Calculated properties

Mn2CuIn (F-43m, No. 216) | DFT-r2SCAN | total magnetic moment per atom: 0.0 μB per atom
MgPb2SnS4 (C2/m, No. 12) | DFT-PBEsol (remark: doubtful) | static dielectric constant: 74